DFT results

compound  system  theory  remark  S–T gap E_triplet − E_singlet (without ZPVE) [eV]
gaseous Ta(NH2)4⁻  singlet, anion of: tetraamidotantalum  B2GP-PLYP-D3(BJ)//ωB97X-D3(BJ)  the ion is at best metastable  0.50